First-principles data

The etch step *Ga + *OH + HBr(g) → *Ga-Br + H2O(g) (HBr turning OH into H2O; once the site has reacted with 1 HBr) on bare (010) surface of β-Ga<sub>2</sub>O<sub>3</sub> (supercell cross-section 1.37 nm²) was studied in r²SCAN+rVV10 (remark: the surface is metastable, as it has a lower form), where its Ga-Br distance at the transition state (a bond that the reaction forms) equals 2.74 Å, its O-H distance at the transition state (a bond that the reaction forms) equals 1.48 Å, its scissile Br–H bond length in the transition structure equals 1.54 angstrom, its O···Ga distance in the TS, shorter of the two bonds that break equals 1.96 angstrom, its O···Ga distance in the TS, longer of the two bonds that break equals 2.14 angstrom and its TS imaginary frequency (lower bound) equals 207 1/cm.